Relaxed structures from a DFT study of the aqueous oxidation of the Si-H bond of SiH(SiH3)(OH)-H (a cluster model of silicon) by HO2⁻; 3 further explicit waters, multistep oxidation

They can include metastable forms and fragments. Learned potentials proposed many of the starting structures.

The reactants' complex (13 H, 6 O and 2 Si atoms, charge -1, singlet), relaxed in B3LYP-D4 in a continuum of water:
21
pbc="F F F"
O -0.642 0.216 0.351
Si -2.169 -0.272 0.144
Si -2.286 -2.363 -0.945
H -2.909 -0.412 1.44
O 0.317 2.476 -0.486
O 1.447 2.697 0.389
O 0.469 1.111 2.618
O 1.388 -1.178 -0.508
O 3.162 0.865 -0.564
H -0.085 1.603 -0.145
H -2.979 0.694 -0.667
H -1.681 -2.313 -2.307
H -1.562 -3.421 -0.184
H -3.696 -2.822 -1.106
H 2.135 2.075 0.018
H -0.022 0.68 1.867
H 0.962 1.802 2.136
H 0.581 -0.68 -0.156
H 1.597 -1.838 0.17
H 3.408 1.01 -1.491
H 2.563 0.07 -0.575

The products' complex (13 H, 6 O and 2 Si atoms, charge -1, singlet), relaxed in B3LYP-D4 in a continuum of water:
21
pbc="F F F"
O -0.856 -0.083 1.478
Si -1.689 0.599 0.291
Si -1.979 -0.896 -1.526
H -0.008 1.96 -0.417
O 1.753 1.793 -0.307
O -0.993 1.994 -0.312
O 2.126 -0.798 -1.251
O 0.81 -1.978 0.813
O 1.294 1.156 2.361
H 0.433 0.712 2.078
H -3.046 1.068 0.715
H -0.721 -1.103 -2.301
H -2.438 -2.249 -1.092
H -2.996 -0.399 -2.501
H 1.722 1.638 0.667
H 1.571 -0.901 -2.038
H 1.93 0.899 -0.685
H 0.127 -1.276 1.079
H 0.298 -2.767 0.585
H 1.636 -1.283 -0.535
H 1.026 1.916 2.898

An intermediate (13 H, 6 O and 2 Si atoms, charge -1, singlet), relaxed in B3LYP-D4 in a continuum of water:
21
pbc="F F F"
O -0.104 -1.057 1.752
Si -0.487 -0.656 0.036
Si -2.416 -2.01 -0.05
H 0.809 -1.192 -0.489
O -0.656 -0.11 -1.768
O -1.886 0.635 -1.981
O 1.886 0.578 2.509
O 2.72 2.081 0.278
O 1.322 1.679 -2.138
H 0.156 -1.98 1.895
H -0.689 0.77 0.436
H -3.548 -1.403 0.714
H -2.936 -2.304 -1.416
H -2.166 -3.333 0.6
H -1.746 1.449 -1.462
H 1.138 -0.042 2.28
H 1.514 1.187 3.164
H 2.183 1.875 -0.519
H 2.364 1.523 1.004
H 1.938 1.314 -2.791
H 0.603 0.995 -2.054
